With DFT-PBEsol, we obtain for monoclinic intermetallic V<sub>5</sub>Ag (space group #10) a D(E) averaged from about 0.4 eV below to about 0.4 eV above E<sub>F</sub> of 1.031 states/eV per atom.
With vdW-DF, we obtain for hexagonal HfVP (hafnium vanadium phosphide) (space group #189) (remark: doubtful: it includes the strain energy of another functional's geometry) an E<sub>form</sub> of -0.9 eV per atom.
Calculations on TaNbGe (space group Fmmm) (+2% uniaxial strain along [001]) with DFT (r2SCAN) yield a D(E) averaged from about 0.2 eV below to about 0.2 eV above E<sub>F</sub> of 0.643 states/eV per atom, an E(ε) − E(0) of 5.337 meV atom⁻¹ and a uniaxial normal stress (compression negative) of 4.967 GPa.
Calculations on orthorhombic intermetallic Nb<sub>6</sub>Cu<sub>3</sub>Ag (space group #38) (biaxially strained by -2.25% in the (010) plane) with DFT (r2SCAN) yield a D(E) averaged from about 0.2 eV below to about 0.2 eV above E<sub>F</sub> of 0.554 states/eV per atom, an E(ε) − E(0) of 16.00 meV atom⁻¹ and a ⟨σ<sub>∥</sub>⟩ (tension positive) of -7.304 GPa.
Calculations on orthorhombic PdAs<sub>2</sub> (palladium diarsenide) (space group #58) with PET-MAD-S 1.6 (machine-learned potential) (remark: without LO-TO splitting) yield a highest optical phonon frequency at Γ of 258 1/cm.
With MS-B86bl, we obtain for tetragonal KLiSSe<sub>4</sub> (space group #82) a CBM effective mass of 6.72 m_0.
With hybrid DFT (HSE06), we obtain for cubic Rb<sub>2</sub>LiYI<sub>6</sub> (rubidium lithium yttrium iodide) (space group #225) (using the Cs<sub>2</sub>LiYI<sub>6</sub> cell parameters) a computed smallest valence-to-conduction band gap at the same k-point of 4.057 eV.
With DFT (r2SCAN), we obtain for monoclinic BaPb<sub>2</sub>SnTe<sub>4</sub> (barium lead tin telluride) (space group #10) (remark: doubtful) a CBM effective mass of 0.15 m_0.
With DFT-PBEsol, we obtain for Na2Li2CaP2 (space group R-3m) (remark: doubtful) a hole eff. mass (directional harmonic avg.) of 0.393 m_0.
With DFT-PBEsol, we obtain for CsKTl2O2 (space group Cm) a bulk modulus K of 20 GPa.
With hybrid DFT (HSE06), we obtain for monoclinic Ba<sub>2</sub>LaTaO<sub>6</sub> (barium lanthanum tantalum oxide) (space group #12) a computed electronic band gap of 5.1 eV.
With DFT-PBEsol, we obtain for rhombohedral YBa<sub>2</sub>SbO<sub>6</sub> (space group #148) a mean high-frequency relative permittivity of 4.339, a zero-frequency electronic refractive index (directional average) of 2.083 and a n<sub>e</sub> − n<sub>o</sub> of -0.001.